First-principles data

r2SCAN+rVV10 run on substrate-free ZrO2 film 8 cation layers thick, cut parallel to the (011) plane of the non-polar Pbcn crystal, hkl in the 5.0 × 5.6 × 5.2 Å cell setting, 3 H2O/38 Å² adsorbed on each face (remark: not checked against measurements; the Pbcn crystal isn't quite a minimum; sensitive to the arrangement of H) finished: interlayer relaxation between cation layers 1 and 2 relative to the bulk (numbered from the surface with the higher vacuum level) = -1.7 %, interlayer relaxation between cation layers 2 and 3 relative to the bulk (numbered from the surface with the higher vacuum level) = 1.3 %, interlayer relaxation between cation layers 3 and 4 relative to the bulk (numbered from the surface with the higher vacuum level) = 0.9 %, interlayer relaxation between cation layers 4 and 5 relative to the bulk (numbered from the surface with the higher vacuum level) = 0.2 %, interlayer relaxation between cation layers 5 and 6 relative to the bulk (numbered from the surface with the higher vacuum level) = 0.5 %, interlayer relaxation between cation layers 6 and 7 relative to the bulk (numbered from the surface with the higher vacuum level) = 2.0 %
ωB97M-V//r2SCAN+rVV10 run on α-MoO3 (010), clean surface, ligand transfer O* + NbF5 → O-NbF4* + F*, which hands F to a top Mo atom (originally bonded to 6 O), 1.29 nm² supercell (remark: not checked against measurements; a higher saddle may lie on the way; a lower path may exist; the slab may be too thin) finished: reaction barrier with respect to the adsorbed reactant = 1.19 eV, E_TS relative to the separated reactants = 0.52 eV, transition-state energy relative to the final state, E_TS − E_FS = 0.29 eV, overall barrier (largest rise from any state to a later one) = 1.19 eV